* AcTlI, neutral Tl-on-I antisite in a sheet, 24-atom cell, from the pure elements: PET-OMat-S (machine-learned potential) formation energy E$_f$ 3.56 eV
* K$_3$NiO$_2$ in P4$_2$/mnm, neutral native O interstitial (O$_\text{i}$), 24-atom cell, from the pure elements: AM05 (remark: doubtful: it includes the strain energy of another functional's geometry) formation energy E$_f$ -2.23 eV